When Y2CoReCSi2 [Cm] is calculated with DFT-PBEsol, the density of states within about 0.2 eV of the Fermi level is 0.423 states/eV per atom. We ran PBEsol+D3(BJ) on In4NSb3 [Pmm2] and found that its density of states within about 0.2 eV of the Fermi level is 0.138 states/eV per atom.